DFT results

Compound  System  Functional  Remark  Isotropic part of the ⁴⁷Ti hyperfine tensor [MHz]
rutile titanium dioxide  defect pair of a vacancy on the O sublattice and a Mg dopant on a Ti site (V_O–Mg_Ti), charge -1, spin 1/2, about C1 symmetry, nucleus: Ti with 6 O at 1.91 to 2.03 Å, 3.53 Å from the atom with the most spin, mean of 2 alike  r²SCAN on HSE06 geometries  hardly checked against measurements for such a metal; much of the isotropic part may be the PAW potential's error; the orbital term is left out, and may be large; in a test radical the isotropic part was over 25% off the all-electron value  -1.24